Simulation summary

## substitutional C at one S site next to a vacant S site in the same S plane of freestanding single-layer 2H-WS2
DFT-HSE06 results
remark: such sites, shapes and spins missed their lab check
net spin moment (charge +1): 1 μB
distance from the C atom to its nearest neighbour, W (charge +1): 1.98 Å
Bader charge of the C atom (charge +1): -1.03 e
net spin moment (charge 0): 0.0 μB
distance from the C atom to its nearest neighbour, W (charge 0): 2.02 Å
Bader charge of the C atom (charge 0): -1.03 e

## SiCl2F adsorbed on Si-terminated HfSi(210) (axes b < c < a)
RPBE//rev-vdW-DF2 results
remark: the same calculation in rev-vdW-DF2 missed its lab check
formation energy (against HF(g), SiH4(g), HCl(g) and H2(g)): -3.36 eV

## diamond (carbon), Te(C), BTE-RTA, T = 300 K, n_def = 1×10²⁰ cm⁻³, defect charge -1, spin moment 1 μ_B, off-site Te, scattering by free carriers excluded
PBEsol (partly with r²SCAN force constants) + T-matrix and Boltzmann transport results
remark: the same calculation in r2SCAN missed its lab check on dopants that give free carriers; leaves out scattering by the defect's spin or reorientation; from a small supercell, whose images affect the defect strongly
phonon frequency (below which 50% of the heat is carried): 9.1 THz
phonon mean free path (below which 50% of the heat is carried): 110 nm

## the gas-phase dissociative electron attachment e⁻ + GaH2(OiPr) → GaH(OiPr)⁻ + H
B2GP-PLYP-D3(BJ)//ωB97X-D3(BJ) results
remark: not checked against measurements
thermochemical threshold energy at 0 K: 1.81 eV

## H-saturated Ge(100)-2×1 (two H per dimer, one on each Ge), band of the rock of CH2 bonded to C and N (mixed with the rock of CH3 bonded to C; rock of CH3 bonded to N; the higher in wavenumber of 2 such; 2 modes per cell) at the reacting site after the step Ge-H* + Hf(NEtMe)4 → Ge-Hf(NEtMe)3* + HNEtMe, simulation cell of 1.3 nm²
r²SCAN+rVV10 results
remark: the product may have lower forms
harmonic wavenumber of the band's lowest mode: 1155 cm-1
harmonic wavenumber of the band's highest mode: 1160 cm-1

## O adsorption on bare α-Al2O3(0001), adsorbate surface density 0.73 × 10¹⁸ m⁻²
ωB97M-V//r²SCAN+rVV10 results
remark: not checked against measurements
adsorption energy (negative if bound): -1.90 eV
adsorption energy (against half a free O2 molecule): 0.78 eV

## Si-terminated ZrSi2(021) surface with one Si atom at 5.6 Å depth replaced by I, axes c < a < b
rev-vdW-DF2 results
height of I above the clean surface's top atoms: -5.48 Å
displacement of I from the lattice site: 0.13 Å
distance from I to the nearest Zr: 2.78 Å
distance from I to the nearest Si: 2.83 Å
Bader charge of I: -0.72 e
largest displacement of a host atom: 0.86 Å

## amorphous 2:1:1 indium-gallium-zinc oxide, O atom (bonded to 2 In and 2 Zn; 2.76 Å from the defect) at an O vacancy holding one H (charge -1; as H on metal; the missing O was bonded to 2 In and 2 Zn; nearest metals Zn at 1.5 Å, In at 2.1 Å, In at 2.2 Å, Zn at 2.4 Å and In at 3.4 Å)
LAK on r²SCAN geometries results
remark: such values missed their lab check; a learned potential made the glass; it may ionize in a larger cell; metals trap two of the electrons, and in HSE06 such forms are almost never as stable as charge +1
quadrupole coupling C_Q of ¹⁷O: -1.97 MHz

## amorphous Si3N4 film surface with NH2 and NH site densities of 4.3 and 4.3 nm⁻², respectively, reaction N-[C4H8O]* + Hf(OtBu)4 → N-Hf(OtBu)3* + [C4H8O]OtBu* (Hf(OtBu)4 = tetrakis(tert-butoxo)hafnium) at a full inhibitor layer of butanal (bound by butanal → C4H8O*; 0.9 per nm²), supercell area 1.16 nm², p_gas = 10 Pa
transition-state theory on HSE06-D3(BJ)//r²SCAN+rVV10 results
remark: not checked against measurements; a higher saddle may lie on the way; an unconfirmed saddle; crowded by its periodic images; its edge-sharing tetrahedra may be unusually reactive; one patch of a glass that a learned potential made; the slab has a lower form; with estimated vibrations
log10 of the rate constant of the reaction from the adsorbed state in s⁻¹ (250 °C): -18.1

## In-Ga-O in the amorphous phase (In:Ga at. ratio 1:2), In atom (neighbours O at 2.06, 2.07, 2.09, 2.33 and 2.40 Å; nearest metal Ga at 3.06 Å; 2.02 Å from the defect) at an O vacancy (charge +1; the missing O was bonded to 1 In and 2 Ga; nearest metals Ga at 1.8 Å, Ga at 1.9 Å, In at 2.0 Å, Ga at 3.0 Å and Ga at 3.3 Å)
DFT-r2SCAN results
remark: not checked against measurements; a learned potential made the glass; this method's Ga and In couplings were 30 to 70% too small in two measured radicals; the isotropic part lacks core polarization; this form is never the stable one in HSE06
isotropic ¹¹⁵In hyperfine coupling: 834 MHz
principal ¹¹⁵In hyperfine value (smallest in size): 811 MHz
principal ¹¹⁵In hyperfine value (middle in size): 814 MHz
principal ¹¹⁵In hyperfine value (largest in size): 879 MHz

## gaseous CoCl2(PH3)⁺, quintet, cation of: dichloro(phosphine)cobalt
PBE0-D3(BJ)//ωB97X-D3(BJ) results
remark: a ground state's spin is unsure
electronic energy of the triplet relative to the quintet: 0.07 eV

## dissociative electron attachment to gas-phase HfCl(NH2)2 yielding Hf(NH2)2⁻ + Cl
B2GP-PLYP-D3(BJ)//ωB97X-D3(BJ) results
remark: not checked against measurements
thermochemical threshold energy at 0 K: 5.13 eV

## NbCl5 + SiH2Cl2 → NbHCl4 + SiHCl3 (gas-phase ligand exchange)
PW6B95-D3(BJ)//ωB97X-D3(BJ) results
remark: not checked against measurements
activation enthalpy at 298 K (from separated reactants, singlet path): 54.1 kJ/mol

## Au(001)/P4mm-KNbO3(001)/Au(001) junction in short circuit, 17 cation planes thick, ending in NbO2, fcc Au strained to fit the film, abrupt single-domain model
RPBE on r²SCAN+rVV10 geometries results
remark: the same calculation in HSE06 missed its lab check; sensitive to the k-mesh; carriers spilled into the film in r2SCAN+rVV10, so barriers and fields reflect a pinned band edge, not the interface
electron barrier (interface that the polarization points away from): -0.32 eV
electron barrier (interface that the polarization points toward): -0.35 eV
hole barrier (interface that the polarization points away from): 1.95 eV
hole barrier (interface that the polarization points toward): 1.98 eV

## argon–palladium neutral-atom pair in isolation, b = 0 trajectory on the lowest electronic state found, as a function of relative translational energy
scalar-relativistic CCSD(T) results
remark: not checked against measurements
distance of closest approach (at 1000 eV): 0.572 Å
distance of closest approach (at 3000 eV): 0.390 Å

## amorphous HfO2 with 6.7 OH per nm², tetrakis(dimethylamido)hafnium adsorbed on a full inhibitor layer of benzenethiol (bound by PhSH + OH* → C6H5S* + H2O; 4.2 per nm²), less one molecule per cell,, 1.19 nm² cell, gas at 10 Pa
transition-state theory on HSE06-D3(BJ)//r²SCAN+rVV10 results
remark: not checked against measurements; one patch of a glass that a learned potential made; with estimated vibrations
log10 of the equilibrium fractional coverage by the intact molecule, ignoring reactions (250 °C): -6.8

## the gas-phase dissociative electron attachment e⁻ + ZrCp → Zr + Cp⁻
CCSD(T)//ωB97X-D3(BJ) results
remark: not checked against measurements; a ground state's spin is unsure; an atom's spin-orbit lowering may be too small
thermochemical threshold energy at 0 K: 2.22 eV

## F-43m phase of SiGe with Ga-for-Si substitution at 6.25% of the Si positions (doping level 1.5×10²¹ cm⁻³), non-SOC calculation, ordered alloy host at its undoped r2SCAN lattice constants, periodic neutral impurity array
DFT-r2SCAN results
remark: not checked against measurements
Fermi level below the valence band edge (undoped host with as many holes in rigid bands): 0.451 eV
density of states at the Fermi level (undoped host with as many holes in rigid bands): 5.5e+21 per eV per cm³

## bare W(110) versus amorphous Si3N4 with 4.3 NH2 and 4.3 NH per nm², initial uptake of tetrakis(dimethylamido)hafnium after the inhibitor (diethylamino)trimethylsilane (100 Pa; a full layer wherever it stays), precursor at 10 Pa
transition-state theory on r²SCAN+rVV10 (no better than guessing on published processes) results
remark: this method missed its lab check on sticking probabilities; first steps on ideal surfaces, not a film's selectivity; one patch of a glass that a learned potential made; the slab has a lower form; this approach missed its lab check on selectivity; uptake on W(110) may be too high
log10 of the uptake rate on W(110) over that on Si3N4 (150 °C): -16.5
log10 of the uptake rate on W(110) over that on Si3N4 (250 °C): -13.7
log10 of the uptake rate on W(110) over that on Si3N4 (350 °C): -11.6

## cubic dysprosium oxide, C(i)
DD-RSH-CAM results
remark: a lower state may be missing; this method missed its lab check
highest stable charge: 4 e
lowest stable charge: -2 e

## amorphous WO3 with 4.1 OH/nm² (model of the native oxide on W), tris(acetylacetonato)ruthenium adsorbed, supercell area of 1.46 nm²
transition-state theory on optB88-vdW//r²SCAN+rVV10 results
remark: not checked against measurements; one patch of a glass that a learned potential made
Arrhenius activation energy of molecular desorption (250 °C): 1.67 eV
log10 of the rate constant of molecular desorption in s⁻¹ (150 °C): 0.0
log10 of the rate constant of molecular desorption in s⁻¹ (250 °C): 3.8
log10 of the rate constant of molecular desorption in s⁻¹ (350 °C): 6.4
log10 of the rate constant of molecular desorption in s⁻¹ (450 °C): 8.2

## low-density a-InGaZnO4 (ρ = 4.75 g/cm³), O atom (bonded to 3 In at 2.07 to 2.16 Å), no defects, quench #8
r²SCAN with semicore states results
remark: such values missed their lab check; a learned potential made the glass
quadrupole coupling C_Q of ¹⁷O: 3.98 MHz

## Al adatom on Al-terminated θ-CuAl2(211), most stable bulk-truncated termination
DFT-r2SCAN results
remark: not checked against measurements; this ideal face wouldn't be stable in equilibrium
Vineyard attempt frequency (across [-111]): 68 THz
magnitude of the saddle's imaginary frequency (across [-111]): 1.3 THz

## 4H-SiC (P63mc), Au on Si's site, 4H polytype, hexagonal (h) Si site, charge -1, 2 unpaired electrons, no free-carrier scattering, 1e20 defects/cm³
r²SCAN + T-matrix and Boltzmann transport results
remark: this method missed its lab check on dopants that give free carriers; the defect's scattering is probably a little low; leaves out scattering by the defect's spin or reorientation; the force constants are rough; sensitive to a small gap between the defect's levels
lattice thermal conductivity at 300 K (perpendicular to c): 87.2 W/(m K)
lattice thermal conductivity at 300 K (along c): 88.1 W/(m K)